Computed values

r2SCAN run on Ca3GeS4 [Pmm2] finished: average volume per atom = 23 Å^3/atom
r2SCAN run on Cs5AmO6 [C2/m] finished: average volume per atom = 24 Å^3/atom
r2SCAN+U+rVV10 run on Rb3CuHg2Cl9 [C2/m] finished: average volume per atom = 27 Å^3/atom
r2SCAN run on RuIr2Sn7 [Fmm2] finished: average volume per atom = 21 Å^3/atom
r2SCAN run on ZrMnB4 [Pbam] finished: average volume per atom = 9 Å^3/atom
r2SCAN run on Ag2CdZnF8 [P-1] finished: average volume per atom = 14 Å^3/atom
r2SCAN run on Rb7Au5H2 [Immm] finished: average volume per atom = 33 Å^3/atom
r2SCAN run on Zr4AgIn5 [P4/mmm] finished: average volume per atom = 21 Å^3/atom
r2SCAN+U run on CaMg30NiO32 [P4/mmm] finished: average volume per atom = 9 Å^3/atom
r2SCAN+rVV10 run on In2AlSb3 [I-4m2] finished: average volume per atom = 33 Å^3/atom
r2SCAN run on La2Pd3AuSb4 [P-4m2] finished: average volume per atom = 23 Å^3/atom
r2SCAN+rVV10 run on PtSe [R-3m] finished: average volume per atom = 20 Å^3/atom
r2SCAN run on Sr2PtGa3 [P-6m2] finished: average volume per atom = 25 Å^3/atom
r2SCAN run on CaY2In9 [P4/mmm] finished: average volume per atom = 25 Å^3/atom
r2SCAN run on YNiPd2Ga4 [R-3m] finished: average volume per atom = 16 Å^3/atom
r2SCAN run on Sr2Ir3Zn9 [C2/c] finished: average volume per atom = 18 Å^3/atom
r2SCAN run on SrIrVO6 [C2] finished: average volume per atom = 13 Å^3/atom
r2SCAN run on Li2CaHfSe4 [P2/m] finished: average volume per atom = 22 Å^3/atom
r2SCAN run on Ti3NbZn [C2/m] finished: average volume per atom = 17 Å^3/atom
r2SCAN run on Sc4AgAu3 [R-3m] finished: average volume per atom = 20 Å^3/atom
r2SCAN+rVV10 run on C14H13ClHgN4O3 [Cc] finished: average volume per atom = 10 Å^3/atom
r2SCAN+rVV10 run on La8PSe4S3 [R-3m] finished: average volume per atom = 27 Å^3/atom
r2SCAN run on TaWMn4 [F-43m] finished: average volume per atom = 13 Å^3/atom
r2SCAN+rVV10 run on Tl3Mg2USe6 [C2/m] finished: average volume per atom = 26 Å^3/atom